Simulation summary

RPBE//rev-vdW-DF2 gives the reaction cyclo[C(CH2CH3)(SiI)CHCHCHCH]* → (EtCp)* + SiI* on Si-terminated IrSi(011) (axes b < a < c) an energy barrier for the surface reaction from the adsorbed initial state of 0.90 eV.